AlAuSe$_2$ (No. 72) by r²SCAN+rVV10 shifted to the HSE06 gap → index of refraction along a at a wavelength of 589 nm 2.91, refractive index n$_b$ at 589 nm 2.67, refractive index n$_c$ at 589 nm 3.10
PuNp$_3$Rb$_4$S$_8$ (No. 166) by r²SCAN+rVV10 → effective hole mass parallel to the ab plane 0.98 m_0, c-axis hole effective mass 30 m_0
KHTeO3 (P-1) by r²SCAN → mean K Bader volume 20.7 Å3, mean H Bader volume 1.6 Å3, mean Te Bader volume 20.4 Å3, mean O Bader volume 18.0 Å3
MnCo3 (Fm-3m) by r²SCAN → DOS at the Fermi level 0.65 per eV per atom
Mn$_4$SrSb$_{12}$ (No. 204) by r²SCAN → 4d-projected local density of states at the Fermi level per eV per strontium atom 0.33, 3d-projected local density of states at the Fermi level per eV per manganese atom 0.53, 5s-projected local density of states at the Fermi level per eV per antimony atom 0.039, 5p-projected local density of states at the Fermi level per eV per antimony atom 0.31
In$_2$AuZr (No. 123) by r²SCAN → absorptive part ε$_2$ of the interband dielectric function averaged from 800 to 2500 nm 21
UICl$_2$ (No. 63) by r²SCAN+rVV10 → m(U) 2.75 μ_B
YCa$_5$Se$_6$ (No. 12) by r²SCAN+rVV10 → imaginary dielectric function ε$_2$ (interband only) at 3 eV 0.16, imaginary dielectric function ε$_2$ (interband only) at 5 eV 6.3
Pt$_2$CaSi (No. 180) by r²SCAN → free-carrier plasma energy without interband screening 2.65 eV, first (lowest) plasmon energy 12.64 eV, percentage of solar radiation absorbed by an opaque slab 48 %, luminous transmittance of a 10 nm thick film 35 %, spectral width of the hyperbolic regime 0.00 eV, absorptive part ε$_2$ of the interband dielectric function averaged from 800 to 2500 nm 27
NbCoAs (Pnma) by r²SCAN → DOS at the Fermi level 0.40 per eV per atom
SrLa2Cu2O6 (I4/mmm) by r²SCAN+U → lanthanum 5d occupation number per atom 1.2, barycentre of the filled part of the La 5d band referenced to the valence band edge E$_v$ -2.56 eV, lanthanum 4f occupation number per atom 0.2, barycentre of the filled part of the La 4f band referenced to the valence band edge E$_v$ -1.74 eV, copper 3d occupation number per atom 9.2, barycentre of the filled part of the Cu 3d band referenced to the valence band edge E$_v$ -3.72 eV
C$_{10}$H$_{13}$BiI$_2$O$_2$ (No. 15) by r²SCAN+rVV10 → magnitude of the O quadrupole coupling constant 11.3 MHz, highest pure quadrupole resonance frequency of oxygen 3.14 MHz, EFG tensor eigenvalue V$_{zz}$ for I 34.0 ×10²¹ V/m², I quadrupolar asymmetry parameter η$_Q$ 0.07, magnitude of the I quadrupole coupling constant 566 MHz, highest pure quadrupole resonance frequency of iodine 170 MHz